Simulation summary

[HSE06 ΔSCF on r²SCAN+rVV10 geometries] a-InGaZnO4 (6.9 OH/nm²), Si atom (in C2H6Si; bonded to 2 C, and to 2 O of the surface) of the adsorbed product of the step O-H* + O-SiMe2(NMe2)* → (O)2SiMe2* + HNMe2 (earlier: SiMe2(NMe2)2 binds at O-H and loses NMe2 as HNMe2), coverage 0.86 per nm² (remark: its lab check passed, but had no case like this; one small patch, and a learned potential made the glass; the surface is metastable, as it has a lower form; the product may have lower forms): Si 2p3/2 XPS binding energy referred to the vacuum level of the surface before adsorption and calibrated to a single measured peak = 105.61 eV
[PBE0-D3(BJ)//ωB97X-D3(BJ)] gas-phase reaction e + Zr(O)H → ZrO + H⁺ + 2e (remark: not checked against measurements; a ground state's spin is unsure): thermochemical threshold Eth(0 K) = 16.40 eV
[LAK + Landauer transport] tungsten replacing nickel at a Σ5 (310)[001] symmetrical tilt boundary in CsCl-structured NiAl, 1.29 solute atoms per nm² (remark: the same calculation in r2SCAN missed its lab check on pure metals' clean boundaries; may not be converged): excess specific resistance relative to the clean boundary = 0.34 fΩ m², RA product = 0.935 fΩ m², mean probability of electron backscattering at the interface = 48.3 %, specific Landauer conductance (per unit area) = 0.5160 ×10¹⁵ S/m²
[harmonic transition-state theory on RPBE//rev-vdW-DF2] elementary step Rh(cyclo[C(CH2)CHCHCHCH])(ads) → Rh(ads) + cyclo[C(CH2)CHCHCHCH](ads) on the Rh(211) surface: log10 kf(200 °C) in s⁻¹ = 7.4, log10 kf(300 °C) in s⁻¹ = 8.4, log10 kf(400 °C) in s⁻¹ = 9.0, common logarithm of the rate constant of the back reaction in s⁻¹ per site, at 300 °C and unit coverages = 9.9